First-principles data

| formula | space group | method | remark | result |
|---|---|---|---|---|
| Al3 Ga4 Mo2 | C2/m | r2SCAN | - | elastic tensor component C<sub>44</sub> 61.3 GPa; elastic tensor component C<sub>55</sub> 67.1 GPa; elastic tensor component C<sub>66</sub> 85.4 GPa; elastic tensor component C<sub>15</sub> -5.6 GPa; elastic tensor component C<sub>25</sub> 4.5 GPa; elastic tensor component C<sub>35</sub> 11.2 GPa |
| cubic perovskite CsSrF<sub>3</sub> | - | r2SCAN | - | elastic tensor component C<sub>11</sub> 99.5 GPa; elastic tensor component C<sub>12</sub> 17.8 GPa; elastic tensor component C<sub>44</sub> 14.1 GPa |
| C<sub>11</sub>H<sub>10</sub>O<sub>3</sub>N<sub>2</sub>S | Cm | r2SCAN+rVV10 | - | elastic tensor component C<sub>44</sub> 1.3 GPa; elastic tensor component C<sub>55</sub> 12.8 GPa; elastic tensor component C<sub>66</sub> 2.8 GPa; elastic tensor component C<sub>15</sub> 8.5 GPa; elastic tensor component C<sub>25</sub> -2.0 GPa; elastic tensor component C<sub>35</sub> 1.2 GPa |
| In1 P1 Sr1 | P4/nmm | r2SCAN+rVV10 | - | elastic tensor component C<sub>11</sub> 76.8 GPa; elastic tensor component C<sub>12</sub> 35.0 GPa; elastic tensor component C<sub>13</sub> 11.2 GPa; elastic tensor component C<sub>33</sub> 98.7 GPa; elastic tensor component C<sub>44</sub> 19.6 GPa; elastic tensor component C<sub>66</sub> 40.4 GPa |
| Cu1 Ga5 Ru4 | P4/mmm | r2SCAN | - | elastic tensor component C<sub>11</sub> 292 GPa; elastic tensor component C<sub>12</sub> 156 GPa; elastic tensor component C<sub>13</sub> 144 GPa; elastic tensor component C<sub>33</sub> 309 GPa; elastic tensor component C<sub>44</sub> 93.7 GPa; elastic tensor component C<sub>66</sub> 102 GPa |
| C<sub>11</sub>H<sub>18</sub>N<sub>2</sub>O<sub>2</sub> | P-1 | r2SCAN+rVV10 | - | elastic tensor component C<sub>24</sub> -2.1 GPa; elastic tensor component C<sub>25</sub> -2.6 GPa; elastic tensor component C<sub>26</sub> 4.8 GPa; elastic tensor component C<sub>34</sub> -1.7 GPa; elastic tensor component C<sub>35</sub> -0.5 GPa; elastic tensor component C<sub>36</sub> -1.3 GPa |
| Ba1 Bi1 Sb1 Zn1 | I4/mmm | r2SCAN+rVV10 | - | elastic tensor component C<sub>11</sub> 81.3 GPa; elastic tensor component C<sub>12</sub> 33.0 GPa; elastic tensor component C<sub>13</sub> 25.1 GPa; elastic tensor component C<sub>33</sub> 52.6 GPa; elastic tensor component C<sub>44</sub> 23.9 GPa; elastic tensor component C<sub>66</sub> 38.1 GPa |
| P1 S2 Te3 Y6 | C2/m | r2SCAN+rVV10 | - | elastic tensor component C<sub>46</sub> 24.0 GPa |
| Bi2 La4 P1 Sb1 | P2/m | r2SCAN+rVV10 | - | elastic tensor component C<sub>46</sub> 18.3 GPa |
| Ga2 S3 Se1 Zn1 | P1 | r2SCAN | - | elastic tensor component C<sub>24</sub> -3.7 GPa; elastic tensor component C<sub>25</sub> -0.2 GPa; elastic tensor component C<sub>26</sub> 1.6 GPa; elastic tensor component C<sub>34</sub> -3.5 GPa; elastic tensor component C<sub>35</sub> -3.1 GPa; elastic tensor component C<sub>36</sub> 0.1 GPa |
| Ga1 La1 Pt2 Si1 | P4/nmm | r2SCAN | elastically unstable | elastic tensor component C<sub>11</sub> 198 GPa; elastic tensor component C<sub>12</sub> 72.3 GPa; elastic tensor component C<sub>13</sub> 124 GPa; elastic tensor component C<sub>33</sub> 187 GPa; elastic tensor component C<sub>44</sub> 58.5 GPa; elastic tensor component C<sub>66</sub> -7.3 GPa |
| Co2 Rh1 V1 | P4/mmm | r2SCAN | - | elastic tensor component C<sub>11</sub> 307 GPa; elastic tensor component C<sub>12</sub> 193 GPa; elastic tensor component C<sub>13</sub> 151 GPa; elastic tensor component C<sub>33</sub> 274 GPa; elastic tensor component C<sub>44</sub> 176 GPa; elastic tensor component C<sub>66</sub> 158 GPa |
| C<sub>5</sub>H<sub>6</sub>AgClN<sub>2</sub>O<sub>4</sub> | P-1 | r2SCAN+rVV10 | - | elastic tensor component C<sub>11</sub> 29.1 GPa; elastic tensor component C<sub>12</sub> 21.3 GPa; elastic tensor component C<sub>13</sub> 19.6 GPa; elastic tensor component C<sub>22</sub> 25.5 GPa; elastic tensor component C<sub>23</sub> 15.9 GPa; elastic tensor component C<sub>33</sub> 28.3 GPa |
| Ga2 Ge1 Zr1 | I4/mmm | r2SCAN | - | elastic tensor component C<sub>11</sub> 180 GPa; elastic tensor component C<sub>12</sub> 100 GPa; elastic tensor component C<sub>13</sub> 64.8 GPa; elastic tensor component C<sub>33</sub> 130 GPa; elastic tensor component C<sub>44</sub> 20.8 GPa; elastic tensor component C<sub>66</sub> 89.4 GPa |
| O12 Rh2 S3 | R-3 | r2SCAN | - | elastic tensor component C<sub>15</sub> 8.5 GPa |
| Sn4 Sr2 Y3 | P2<sub>1</sub>/c | r2SCAN | - | elastic tensor component C<sub>11</sub> 92.2 GPa; elastic tensor component C<sub>12</sub> 37.9 GPa; elastic tensor component C<sub>13</sub> 30.3 GPa; elastic tensor component C<sub>22</sub> 87.7 GPa; elastic tensor component C<sub>23</sub> 28.4 GPa; elastic tensor component C<sub>33</sub> 95.5 GPa |